Simulation summary

compound; space group; method; result
Ce4Pu3O12; P-1, no. 2; r2SCAN+U; "abs(m_spin) on Ce (SOC) 0.75 Bohr magnetons; total spin magnetic moment with spin-orbit coupling 15.48 μB per formula unit"
Rb2U3Po6; C2/m, no. 12; r2SCAN+rVV10; "abs(m_spin) on U (SOC) 2.51 Bohr magnetons; total spin magnetic moment with spin-orbit coupling 7.81 μB per formula unit"
CsTl2NpCl8; P-1, no. 2; r2SCAN+rVV10; abs(m_spin) on Np (SOC) 2.58 Bohr magnetons
HfFeIr4Zn2; P4/mmm, no. 123; r2SCAN; "abs(m_spin) on Fe (SOC) 3.40 Bohr magnetons; abs(m_spin) on Ir (SOC) 0.26 Bohr magnetons; total spin magnetic moment with spin-orbit coupling 4.27 μB per formula unit"
FePd5Pt6; Cmmm, no. 65; r2SCAN; "abs(m_spin) on Fe (SOC) 3.55 Bohr magnetons; abs(m_spin) on Pt (SOC) 0.30 Bohr magnetons; total spin magnetic moment with spin-orbit coupling 6.47 μB per formula unit"
PuHCl5; C2/c, no. 15; r2SCAN+rVV10; "abs(m_spin) on Pu (SOC) 3.67 Bohr magnetons; total spin magnetic moment with spin-orbit coupling 3.85 μB per formula unit"
BiCu6O8; Fm-3m; r2SCAN; "abs(m_spin) on Cu (SOC) 0.54 Bohr magnetons; abs(m_spin) on O (SOC) 0.15 Bohr magnetons"
Ni7Pt3; C2/m, no. 12; r2SCAN; "abs(m_spin) on Ni (SOC) 0.90 Bohr magnetons; abs(m_spin) on Pt (SOC) 0.36 Bohr magnetons; total spin magnetic moment with spin-orbit coupling 6.86 μB per formula unit"
Li3CePa2Se6; C2/m, no. 12; r2SCAN; "abs(m_spin) on Ce (SOC) 1.16 Bohr magnetons; abs(m_spin) on Pa (SOC) 1.14 Bohr magnetons"
Co5Pt6Cu; Cmmm, no. 65; r2SCAN; "abs(m_spin) on Co (SOC) 2.22 Bohr magnetons; abs(m_spin) on Pt (SOC) 0.35 Bohr magnetons; total spin magnetic moment with spin-orbit coupling 12.63 μB per formula unit"
Rb4Ac3NpTe8; R-3m; r2SCAN+rVV10; "abs(m_spin) on Np (SOC) 3.75 Bohr magnetons; total spin magnetic moment with spin-orbit coupling 3.88 μB per formula unit"
Cs3Na2PuCl9; P-3m1, no. 164; r2SCAN+U; "abs(m_spin) on Pu (SOC) 3.67 Bohr magnetons; total spin magnetic moment with spin-orbit coupling 3.84 μB per formula unit"
RbMnSb; P4/nmm, no. 129; r2SCAN+rVV10; abs(m_spin) on Mn (SOC) 4.27 Bohr magnetons
Fe3B7O13I; R3c; r2SCAN+U; abs(m_spin) on Fe (SOC) 3.40 Bohr magnetons
YbCd4O(BO3)3; Cm, no. 8; r2SCAN; "abs(m_spin) on Yb (SOC) 0.85 Bohr magnetons; total spin magnetic moment with spin-orbit coupling 0.91 μB per formula unit"
Cs2OsBr2F4; Fmmm; r2SCAN+rVV10; abs(m_spin) on Os (SOC) 0.91 Bohr magnetons
CoPt2Zn; P4/mmm, no. 123; r2SCAN; "abs(m_spin) on Co (SOC) 2.22 Bohr magnetons; abs(m_spin) on Pt (SOC) 0.20 Bohr magnetons; total spin magnetic moment with spin-orbit coupling 2.48 μB per formula unit"
FrCr3Se3; P63/m, no. 176; r2SCAN; abs(m_spin) on Cr (SOC) 3.25 Bohr magnetons
Mg2Ir2Zn; Immm, no. 71; r2SCAN; abs(m_spin) on Ir (SOC) 0.00 Bohr magnetons
Pu2O2Te; I4/mmm, no. 139; r2SCAN; "abs(m_spin) on Pu (SOC) 4.17 Bohr magnetons; total spin magnetic moment with spin-orbit coupling 9.68 μB per formula unit"
Fr4CrPo4; I-42m, no. 121; r2SCAN+rVV10; abs(m_spin) on Cr (SOC) 3.12 Bohr magnetons
Na3Sc2PuS6; C2/m; r2SCAN; abs(m_spin) on Pu (SOC) 4.50 Bohr magnetons
Ba2CdUS5; Cmc21, no. 36; r2SCAN+rVV10; "abs(m_spin) on U (SOC) 1.75 Bohr magnetons; total spin magnetic moment with spin-orbit coupling 1.87 μB per formula unit"
Ce2PuTaN6; P21/c; r2SCAN; "abs(m_spin) on Pu (SOC) 2.54 Bohr magnetons; total spin magnetic moment with spin-orbit coupling 2.81 μB per formula unit"
MnAu5; Cmmm, no. 65; r2SCAN; abs(m_spin) on Mn (SOC) 4.35 Bohr magnetons
Hf4FeCo3; I4/mmm; r2SCAN; "abs(m_spin) on Hf (SOC) 0.24 Bohr magnetons; abs(m_spin) on Fe (SOC) 1.32 Bohr magnetons; abs(m_spin) on Co (SOC) 1.36 Bohr magnetons; total spin magnetic moment with spin-orbit coupling 3.11 μB per formula unit"
Tl2NiAs2O6; P-1, no. 2; r2SCAN+U+rVV10; abs(m_spin) on Ni (SOC) 1.65 Bohr magnetons
Cs4PbNp3O12; Im-3m, no. 229; r2SCAN+U; abs(m_spin) on Np (SOC) 0.91 Bohr magnetons
Sc12HfIn3; P4/mmm, no. 123; r2SCAN; "abs(m_spin) on Hf (SOC) 0.18 Bohr magnetons; total spin magnetic moment with spin-orbit coupling 5.57 μB per formula unit"
V4CoIr3; I4/mmm, no. 139; r2SCAN; "abs(m_spin) on V (SOC) 0.64 Bohr magnetons; abs(m_spin) on Co (SOC) 1.20 Bohr magnetons"
Tl2CrHf2S6; C2/m, no. 12; r2SCAN; abs(m_spin) on Cr (SOC) 3.32 Bohr magnetons
Ce2Th2Te7; Cm, no. 8; r2SCAN+rVV10; abs(m_spin) on Ce (SOC) 1.00 Bohr magnetons